Li3Ga3SSe5 (space group Cm) by r²SCAN+D3(BJ) => average nearest-neighbor distance at the 4-coordinate Li site 2.583 Å
Sc$_2$Se$_3$ (scandium(III) selenide) (space group #15) by PET-MAD-S 1.6 (machine-learned potential) => mean atomic volume 24 A^3/atom
Ca$_3$Al$_2$S$_6$ (space group #146) by r²SCAN+rVV10 => directionally averaged hole effective mass (harmonic mean) 4.087 m₀
Co$_3$PtN (space group #221) by DFT-HSE06 => electronic density of states near the Fermi level (within about 0.2 eV) 0.199 states/eV per atom, electron spin polarization in an energy window around E$_F$ -55.51 %, c$_{11}$ 105.4 GPa, c$_{12}$ 131.5 GPa, c$_{44}$ 64.93 GPa, maximum local spin moment 2.034 Bohr magnetons